Pd2In7Sn3 [P3m1]; DFT-PBEsol; volumetric mass density 7.663 g/cc; mean nearest-neighbour distance 2.839 Å; length of lattice vector a 4.439 Å; c 17.43 Å; mean distance between the In site and its first-shell neighbors 3.429 Å
Ta3 V8 W1 [R3m], (0001) plane strained biaxially by +2.4%, remaining dimensions unchanged; PET-OMat-S (machine-learned potential); strain energy 22.55 meV per atom; average of the two in-plane principal stresses (tension taken as positive) 9.601 GPa
Mo1 N2 Zr1 [P4/mmm]; PET-OMat-S (machine-learned potential); bulk modulus K 272 GPa
Ba2 Cu1 Se3 [P-6]; SevenNet-l3i5 (machine-learned potential) (remark: without LO-TO splitting); maximum zone-center phonon frequency (no LO-TO splitting) 231 cm^-1
In3Al3P5As [P3m1]; DFT-PBEsol (remark: doubtful); m<sub>e</sub>* 0.16 mₑ
C1 Si3 [R3m], under uniaxial strain of -3% in the [0001] direction, other dimensions fixed; LDA (VWN); electronic density of states near the Fermi level (within about 0.2 eV) 0.210 states/eV per atom; Fermi velocity averaged over the Fermi surface 7.881 10⁵ m/s
As3 Cd4 Cu1 [P-6m2]; DFT-PBEsol; length of lattice vector a 4.707 Å; c 8.792 Å; volumetric mass density 7.263 g/cc; mean nearest-neighbour distance 2.728 Å
HfSnSi2O8 [P2], +2% biaxial strain in the (010) plane; DFT (LDA); calculated energy band gap 3.06 eV